Simulation summary

r2SCAN predicts that a neutral As vacancy in BiAs3 (R-3m) (32-atom cell, As-rich) (remark: doubtful: it relaxed to a cell whose proportions differ from the given one's by over 8%) has a defect formation energy of 1.14 eV.

HSE06 gives a neutral missing Rb atom in rubidium iron selenide RbFeSe2 (C2/c) (32-atom cell, from the pure elements) (remark: doubtful: it includes the strain energy of another functional's geometry) a defect formation energy of 3.62 eV.

GAM predicts that a neutral N vacancy in HfZrN2O (I4mm) (25-atom cell, from the pure elements) has a defect formation energy of 3.25 eV.

r2SCAN gives a neutral Mg-on-Sc antisite in MgScPd6 (P4/mmm) (32-atom cell, from the pure elements) a defect formation energy of 1.68 eV.

PET-OMat-S (machine-learned potential) predicts that a neutral missing S atom (site 1 of 4) in Cd3Hg3S4Se2 (P3m1) (36-atom cell, from the pure elements) has a defect formation energy of 1.23 eV.

PBEsol gives neutral Xe at an interstitial site in FeCo2Al4 intermetallic (I4/mmm) (28-atom cell, from the pure elements) a defect formation energy of 6.73 eV.

HSE06 gives neutral H at an interstitial site in HfZn8 intermetallic (I4/mmm) (27-atom cell, Hf-rich) (remark: doubtful: it includes the strain energy of another functional's geometry) a defect formation energy of 0.35 eV.

r2SCAN gives a neutral missing Ti atom (7-fold site) in titanium copper silicide Ti4CuSi4 (C2/m) (27-atom cell, from the pure elements) a defect formation energy of 3.62 eV.

r2SCAN gives a neutral missing Ti atom in Ti3Ir2NiAl3 intermetallic (P-62m) (27-atom cell, from the pure elements) a defect formation energy of 3.51 eV.

MACE-MPA-0 (machine-learned potential) gives a neutral missing Rb atom in rubidium potassium selenide RbKSe5 (Cm) (28-atom cell, from the pure elements) a defect formation energy of 2.30 eV.

HSE06 gives the neutral Mg self-interstitial in cubic perovskite rubidium magnesium chloride (40-atom cell, from the pure elements) a defect formation energy of 4.05 eV.

LDA predicts that a neutral missing P atom (site 4 of 7) in In7GaP7Sb (Cm) (32-atom cell, from the pure elements) (remark: doubtful: it includes the strain energy of another functional's geometry) has a defect formation energy of 2.26 eV.

r2SCAN-L predicts that neutral F at an interstitial site in MnPbTeO6 (P312) (27-atom cell, from the pure elements) (remark: not the ground state; doubtful: it includes the strain energy of another functional's geometry) has a defect formation energy of 0.12 eV.

BEEF-vdW gives a neutral Ni-on-Pt antisite (site 3 of 3) in Sr2Pt4NiGe3 (P-4m2) (30-atom cell, from the pure elements) (remark: doubtful: it includes the strain energy of another functional's geometry) a defect formation energy of 0.53 eV.

r2SCAN+SOC gives a neutral Bi-on-S antisite defect in rhodium bismuth sulfide RhBiS2 (R-3m) (28-atom cell, from the pure elements) (remark: doubtful: it includes the strain energy of another functional's geometry) a defect formation energy of 2.20 eV.

HSE06 gives a neutral missing O atom (site 1 of 4) in strontium scandium titanium oxide SrSc2TiO6 (Pmn2_1) (40-atom cell, from the pure elements) a defect formation energy of 5.62 eV.

PBEsol gives a neutral Pt vacancy (site 4 of 4) in Ti2Pt9In (P4/mmm) (24-atom cell, from the pure elements) a defect formation energy of 1.65 eV.

HSE06 predicts that a neutral missing S atom (site 2 of 4) in Sn4GeS4Se (Cm) (30-atom cell, from the pure elements) (remark: doubtful: it includes the strain energy of another functional's geometry) has a defect formation energy of 1.62 eV.

PET-OMat-S (machine-learned potential) gives a neutral Bi-on-Te antisite defect in BiSbTe (Pnma) (24-atom cell, from the pure elements) a defect formation energy of 0.71 eV.

r2SCAN gives a neutral missing Ti atom (site 2 of 5) in Ti7WCu8 intermetallic (Amm2) (32-atom cell, from the pure elements) a defect formation energy of 3.24 eV.

r2SCAN predicts that neutral H at an interstitial site in BaSrSe2O6 (R-3) (30-atom cell, from the pure elements) has a defect formation energy of 0.52 eV.

rVV10 gives a neutral missing Ru atom (next to 6 Co, 1 Nb, 2 Ru and 3 Ta) in Ta2NbRu4Co5 intermetallic (Pm) (24-atom cell, from the pure elements) (remark: doubtful: it includes the strain energy of another functional's geometry) a defect formation energy of 1.54 eV.

PBEsol gives a neutral missing Ce atom in cerium copper silicide CeCu2Si2 (I4/mmm) (25-atom cell, from the pure elements) a defect formation energy of 4.53 eV.

HSE06 gives a neutral Y-on-Ca antisite defect (next to 10 Ca and 2 Y) in Ca8Y intermetallic (I4/mmm) (27-atom cell, Ca-rich) (remark: doubtful: it includes the strain energy of another functional's geometry) a defect formation energy of -0.19 eV.